Computed values

With DFT-HSE06, we obtain for a Ge-for-N substitution (Ge_N) in hexagonal GaN (charge +2, spin 3/2, about C3v symmetry, nucleus: Ga with 3 N at 1.90 Å and 1 Ge at 2.41 Å, 2.41 Å from the atom with the most spin) (remark: the isotropic part lacks core polarization) a smallest-magnitude principal value of the ⁶⁹Ga hyperfine tensor of -29.4 MHz, a ⁶⁹Ga A-tensor eigenvalue of intermediate magnitude of -75.2 MHz and a ⁶⁹Ga principal hyperfine coupling constant (largest in magnitude) of -75.2 MHz.